| formula | symmetry | case | method | result |
|---|---|---|---|---|
| Lu3ScSb4 | Pm-3m | +3% uniaxial strain along [111] | rMS-RPBEl | average volume per atom 27 Å³/atom |
| Sn3PtS7Te | R3m | +1% uniaxial strain along [0001] | LC-ωPBE | calculated min. direct gap 5.577 eV |
| Hf4IrRh3As4 | P-43m | - | GGA-PBEsol | enthalpy of formation -1.0 eV per atom |
| Ti2NbVO8 | P2/m | (001) in-plane biaxial strain of +1.5% | r²SCAN-L | magnetization M 0.2 μB/atom |